Simulation summary

Formula & Symmetry & Method & Density [g/cm³] \\
\hline
orthorhombic SrLa$_2$Re$_4$O$_{12}$ & Pmm2 & HSE & 8.72 \\